Computed values

PET-OMAD-S+D3(BJ) (machine-learned potential) predicts that SSr₂Te (P4/mmm) (cell parameters taken from Ba₂STe) (remark: without LO-TO splitting) has a highest zone-center phonon frequency of 137 cm⁻¹.
PBEsol predicts that ReNi₅ intermetallic (Cmmm) (remark: without LO-TO splitting) has a highest zone-center phonon frequency of 283 cm⁻¹.
r2SCAN gives MgZnTe₂ (magnesium zinc telluride) (P-4m2) (under biaxial strain of -2.25% in the (001) plane) (remark: without LO-TO splitting) a highest zone-center phonon frequency of 313 cm⁻¹.
PBEsol gives BeO₂ (beryllium oxide) (Pa-3) (remark: without LO-TO splitting) a highest zone-center phonon frequency of 939 cm⁻¹.
r2SCAN gives Nb₄SSe₃ (P-6m2) (at 5 GPa) (remark: without LO-TO splitting) a highest zone-center phonon frequency of 383 cm⁻¹.
r2SCAN predicts that AsAu₂CuS₄ (I-42m) (cell parameters taken from CuAu₂AsSe₄) (remark: without LO-TO splitting) has a highest zone-center phonon frequency of 234 cm⁻¹.
LDA gives MgAgCl₃ (magnesium silver chloride) (R-3) (under biaxial strain of +4.5% in the (0001) plane) (remark: without LO-TO splitting) a highest zone-center phonon frequency of 278 cm⁻¹.
PET-MAD-S 1.6 (machine-learned potential) predicts that Y4HfRu (P4/mmm) (remark: without LO-TO splitting) has a highest zone-center phonon frequency of 192 cm⁻¹.
EAM (force field) gives ZrAuCu₄ intermetallic (F-43m) (under biaxial strain of +0.8% in the (111) plane) (remark: without LO-TO splitting) a highest zone-center phonon frequency of 354 cm⁻¹.
HSE06 predicts that Sr₂ScTaO₆ (strontium scandium tantalum oxide) (P4/mmm) (cell parameters taken from Ba₂ScTaO₆) (remark: without LO-TO splitting) has a highest zone-center phonon frequency of 807 cm⁻¹.
EAM (force field) predicts that CoPt₈ intermetallic (I4/mmm) (remark: without LO-TO splitting) has a highest zone-center phonon frequency of 194 cm⁻¹.
r2SCAN gives HfWAu8 (Cmmm) (remark: without LO-TO splitting) a highest zone-center phonon frequency of 165 cm⁻¹.
r2SCAN predicts that Ga₃AlSb₄ (gallium aluminum antimonide) (Amm2) (uniaxial [001] strain of +2.4%) (remark: without LO-TO splitting) has a highest zone-center phonon frequency of 322 cm⁻¹.
r2SCAN predicts that Ti3PbB (Pm-3m) (on the lattice of Ti3GaB) (remark: without LO-TO splitting) has a highest zone-center phonon frequency of 715 cm⁻¹.
r2SCAN gives Ti2AgCuGa2 (P-6m2) (at 12 GPa) (remark: without LO-TO splitting) a highest zone-center phonon frequency of 311 cm⁻¹.
PET-OMat-S (machine-learned potential) predicts that Cu₂Ag₂Zn intermetallic (I4/mmm) (remark: without LO-TO splitting) has a highest zone-center phonon frequency of 198 cm⁻¹.